With rSCAN, we obtain for a (001)-oriented surface of ZnCaP [C2/m] (12.5 Å film) a calculated band gap of 1.04 eV.
With DFT-r2SCAN, we obtain for the Ga$_{\mathrm{Ir}}$ defect in A15 IrCr$_3$ (1 in 8) a N(E) within ~0.4 eV of E$_F$ of 1.193 states/eV per atom.
With DFT (LDA), we obtain for the (11-20) surface of SrMg2F6 [P-31m] (7.9 Å film) an E$_{vac}$ − E$_{VBM}$ of 8.40 eV.
Calculations on potassium hexafluoroarsenate (KAsF$_6$) [C2/m] with DFT-PBEsol yield an electron band mass of 0.93 m0.
Calculations on Mg2Rh2Zn [P4/mbm] with PET-OMat-S (machine-learned potential) yield a K$_0$ of 98 GPa.
With DFT-r2SCAN, we obtain for NaNiO2 [Pmmn] (remark: doubtful: a missing or small moment may come from starting with too little spin, or none) a ΔE$_f$ of -1.34 eV atom⁻¹.
Calculations on CrGeO$_4$ [I4$_1$md] with N12 (remark: doubtful: it includes the strain energy of another functional's geometry) yield a ΔE$_f$ of -1.74 eV atom⁻¹.
With r2SCAN+SOC, we obtain for the Sr$_{\mathrm{Y}}$ defect in Al$_9$Y$_2$Ca [R$\bar{3}$m] (1 in 8) a N(E) within ~0.4 eV of E$_F$ of 0.423 states/eV per atom.